compound & symmetry & measured & functional & shear modulus [GPa] & Young's modulus [GPa] \\
\hline
triclinic FeB$_2$O$_4$ & P$\bar{1}$, no. 2 & - & r²SCAN+U & 87.8 & 226 \\
BeMnAl2O6 & Pmn21 & - & r²SCAN+U & 145 & 356 \\
cubic Sr$_2$OsH$_6$ & Fm$\bar{3}$m, no. 225 & - & r2SCAN & 34.4 & 85 \\
rhombohedral KPt$_3$RhO$_8$ & R$\bar{3}$m, no. 166 & - & r2SCAN & 29 & 74 \\
tetragonal Zr$_3$GeO$_8$ & I$\bar{4}$2m, no. 121 & - & PBE & 52 & 144 \\
hexagonal YGaAl & P$\bar{6}$m2, no. 187 & - & r2SCAN & 55.2 & 133 \\
tetragonal Zr$_6$RuPd$_2$ & I4/mcm, no. 140 & - & r2SCAN & 12 & 35 \\
GdScTa2B6 & Amm2 & - & r2SCAN & 166 & 390 \\
hexagonal Li$_2$NbMoO$_4$ & P$\bar{6}$m2, no. 187 & - & r2SCAN & 102 & 253 \\
monoclinic TlAl$_2$SbO$_6$ & C2/m, no. 12 & - & r²SCAN+rVV10 & 35.3 & 91.8 \\
CaBePCl & P-3m1 & - & r²SCAN+rVV10 & 23 & 58 \\
trigonal BeBON & P3m1, no. 156 & - & PBE & 235 & 551 \\
cubic La$_3$Mg & Pm$\bar{3}$m, no. 221 & - & PBE & 19 & 46 \\
NaCaScO3 & C2/m & - & r2SCAN & 81.4 & 199 \\
hexagonal BaMg$_2$F$_6$ & P6$_3$/mcm, no. 193 & - & r2SCAN & 27 & 71 \\
β-SnF2 & P212121 & SnF2 (monoclinic, C2/c): shear modulus 12.06 GPa (single crystal, 293 K, Hill average of single-crystal constants, ultrasonic pulse) & r²SCAN+rVV10 & 12 & 30 \\